Calculated properties

BaSrCrNbO6 (F-43m) was studied in LDA+U (remark: not the ground state; doubtful: the cell and its end members may not have kept one structure), where its energy of mixing from Ba2CrNbO6 and Sr2CrNbO6 in the Fm-3m structure equals 6.429 meV/atom.